Computed values

CdPdAu6 [I4/mmm, No. 139], P = 2 GPa
functional: r2SCAN
volume change: -1.296 %

Pb4MgS5 [R-3m, No. 166], P = 2 GPa
functional: HSE06
volume change: -3.035 %

BeCN2 [I-42d, No. 122], P = 6 GPa
functional: r2SCAN
volume change: -6.006 %

γ-InSe, P = 1.5 GPa
functional: r²SCAN+D3(BJ)
volume change: -4.772 %

Cd3ZnSe4 [R3m], at 4 GPa
functional: HSE06
volume change: -6.408 %

Al2NP [P3m1, No. 156], P = 4.5 GPa
functional: r2SCAN
volume change: -3.374 %

InGa4Sb5 [R3m], at 3 GPa
functional: r2SCAN
volume change: -5.114 %

Sc3AlN4 [I4/mmm], at 5 GPa
functional: r2SCAN
volume change: -2.145 %

Co2HfSi2 [I4/mmm], at 2 GPa
functional: PBEsol
volume change: -0.945 %

ordered AuBr0.5I0.5 [P-421m, No. 113], P = 0.5 GPa
functional: r²SCAN+D3(BJ)
volume change: -2.480 %

HfZrTiSe6 [P312, No. 149], P = 1.5 GPa
functional: r²SCAN+D3(BJ)
volume change: -4.084 %

H4GeNCl3 [R3, No. 146], P = 1 GPa
functional: HSE06+D3
volume change: -7.708 %

InGaTe2 [P4/mmm], at 1.5 GPa
functional: r2SCAN
volume change: -2.946 %

wakefieldite (YVO4), P = 6 GPa
functional: r2SCAN
volume change: -3.838 %

reidite (ZrSiO4) [I41/a, No. 88], P = 5 GPa
functional: r2SCAN
volume change: -1.940 %

Nb2Pt [I4/mcm, No. 140], P = 6 GPa
functional: r2SCAN
volume change: -2.526 %

NiSnF6 [R-3, No. 148], P = 10 GPa
functional: HSE06
volume change: -20.01 %

Co4Zn [I4/m, No. 87], P = 12 GPa
functional: r2SCAN
volume change: -5.472 %

MgZn2O3 [P3m1, No. 156], P = 15 GPa
functional: r2SCAN
volume change: -8.322 %

NaTaN2 [R-3m, No. 166], P = 10 GPa
functional: r2SCAN
volume change: -6.079 %

Fr2WOCl5 [I4mm, No. 107], P = 2 GPa
functional: r2SCAN
volume change: -11.22 %

OF2 [I41/amd, No. 141], P = 1 GPa
functional: HSE06+D3
volume change: -12.23 %

Ga2AlP2As [I-4m2, No. 119], P = 3 GPa
functional: r2SCAN
volume change: -3.249 %

Mg2Cd2HgTe5 [R3m, No. 160], P = 1.5 GPa
functional: HSE06
volume change: -3.521 %

SnGe4C [I-4m2], at 3 GPa
functional: r2SCAN
volume change: -3.442 %

SnGe2C [R3m, No. 160], P = 4 GPa
functional: r2SCAN
volume change: -3.894 %

ordered In0.4Al0.6As [I-4m2, No. 119], P = 2 GPa
functional: HSE06
volume change: -2.721 %

In3Ga5P2As6 [R3m, No. 160], P = 2 GPa
functional: r2SCAN
volume change: -2.739 %

chalcopyrite CuGaSe2 [I-42d], at 1 GPa
functional: r2SCAN
volume change: -1.359 %

WTe3Se8 [R-3m, No. 166], P = 1 GPa
functional: r²SCAN+rVV10
volume change: -3.211 %

KLaO2 [R-3m, No. 166], P = 7.5 GPa
functional: PBEsol
volume change: -8.633 %

Re3Si4 [I4/mmm, No. 139], P = 4 GPa
functional: r2SCAN
volume change: -1.407 %